First-principles data

MS-B86bl gives TaMgCaN3 (C2, No. 5) a hole effective mass m_h* harmonically averaged over directions of 0.553 m₀.
r²SCAN predicts that ordered AgAuSn0.5Ge0.5O2 (C2, No. 5) (1 + 1 superlattice) (remark: doubtful) has a hole effective mass m_h* harmonically averaged over directions of 0.466 m₀.
r²SCAN gives LuLaO3 (P2/c, No. 13) (2 + 2 superlattice) (remark: doubtful) a hole effective mass m_h* harmonically averaged over directions of 2.196 m₀.
GGA-PBEsol predicts that ordered CdS0.25Se0.25Te0.5 (I-4, No. 82) has a hole effective mass m_h* harmonically averaged over directions of 0.171 m₀.